| formula | symmetry | case | theory | minimum vertical separation between the two lowest conduction bands near the CBM (HSE06, up to 5 eV) [eV] | smallest eigenvalue of the HSE06 hole effective mass tensor [m0] | largest eigenvalue of the HSE06 hole effective mass tensor [m0] | assured DOS mass m$_d$* for holes from HSE06 [m0] | hole Fermi surface complexity factor (HSE06) | assured valence-band Fermi surface complexity factor N$_v$*K* from HSE06 |
|---|---|---|---|---|---|---|---|---|---|
| Ba$_2$Mg$_3$CdAs$_4$ | No. 21 | carriers: both | HSE | 0.03 | 0.16 | 1.52 | 0.62 | 2.0 | 2.0 |